DFT results

compound	symmetry	system	theory	result
orthorhombic YLu3Zr2P6	Amm2	+0.75% biaxial strain in the (010) plane	r2SCAN+SOC	density of states within about 0.4 eV of the Fermi level 0.258 states/eV per atom
orthorhombic Ca2Co4B4ON	Cmmm	-2.4% uniaxial strain along [100]	DFT-LDA	density of states within about 0.4 eV of the Fermi level 0.517 states/eV per atom
monoclinic RhTeS2	C2/m	-	GGA-PBEsol	density of states within about 0.4 eV of the Fermi level 0.335 states/eV per atom
SrCoIn2	Cmcm	-	GGA-PBEsol	density of states within about 0.4 eV of the Fermi level 0.914 states/eV per atom; shear modulus (Hill average) 29.31 GPa; Young's modulus (Hill average) 74.19 GPa; highest zone-centre vibration of the computed cell 181.2 cm⁻¹; Poisson's ratio (Hill average) 0.266; longitudinal speed of sound in a polycrystal 3.640 km/s
tetragonal HfZr5As8	I-4	-	GGA-PBEsol	density of states within about 0.4 eV of the Fermi level 0.256 states/eV per atom; shear modulus (Hill average) 70.09 GPa; Young's modulus (Hill average) 177.6 GPa; highest zone-centre vibration of the computed cell 234.7 cm⁻¹; energy of mixing from Hf3As4 and Zr3As4 in the I-43d structure -0.182 meV/atom; Poisson's ratio (Hill average) 0.267
hexagonal BaLaIn4	P6/mmm	-	GGA-PBEsol	density of states within about 0.4 eV of the Fermi level 0.669 states/eV per atom; shear modulus (Hill average) 21.82 GPa; Young's modulus (Hill average) 54.95 GPa; elastic constant C11 76.21 GPa; elastic constant C12 28.24 GPa; elastic constant C13 27.59 GPa
trigonal TiZr4S3Se7	P3m1	-	DFT-LDA	density of states within about 0.4 eV of the Fermi level 0.214 states/eV per atom
orthorhombic MoWIrNi	Fmmm	-	r2SCAN+rVV10	density of states within about 0.4 eV of the Fermi level 0.676 states/eV per atom; energy of mixing from Mo2IrNi and W2IrNi in the Pmmm structure -2.417 meV/atom